Calculations on NaInSnTe4 in I-4, #82 with r2SCAN yield a CBM effective mass of 0.48 m_0.